[PBEsol] Ti3NbN (space group No. 166): electronic DOS in a window of about ±0.4 eV centered on the Fermi energy = 0.682 states/eV per atom
[LDA] CsYMnBr6 (11-20) (space group No. 149), 3.5 Å film (remark: doubtful: it includes the strain energy of another functional's geometry): surface formation energy = 0.24 J/m2
[PBEsol] LiCaSb (space group Pnma), (001) surface, 16.4 Å film: surface formation energy = 0.79 J/m2
[PBEsol] CaZnTeO5 (space group C2/c) (remark: without LO-TO splitting): highest phonon wavenumber at q = 0 (without LO–TO splitting) = 761 1/cm
[HLE17] GaAl2As3 (100) (space group No. 36), 12.0 Å film: VBM depth below vacuum = 6.52 eV
[r2SCAN] Co3Pd (space group No. 123), neutral B in an interstitial position, 32-atom cell: maximum host-atom displacement Δr_max = 0.245 Å
[SevenNet-0+D3(BJ) (machine-learned potential)] TaO2I (space group No. 63), 2D sheet, 1 layer: cleavage energy = 0.28 J/m2
[PBEsol] Ca2LaYAl4Si4 (space group No. 12): formation enthalpy = -0.50 eV atom⁻¹
[r2SCAN] Ta4TiC5 (space group Immm), (010) surface, 8.8 Å film: work function Φ = 3.49 eV
[r2SCAN+rVV10] TiRuCoAl (110) (space group No. 216), 8.3 Å film: surface formation energy = 3.03 J/m2
[PBEsol] Ir3Co (space group No. 44), Au on the Co site, 1 in 9: unit-cell parameter a = 2.697 Å, b-axis length = 8.618 Å, c = 4.658 Å, mean dopant–neighbour distance over the 12 closest atoms = 2.737 Å, volumetric strain based on volume per atom = 1.329 %
[r2SCAN+rVV10] FeNi4 (space group No. 166), Au on the Ni site (next to 3 Fe and 9 Ni), 1 in 28 (remark: doubtful: it includes the strain energy of another functional's geometry): substitutional energy = 0.66 eV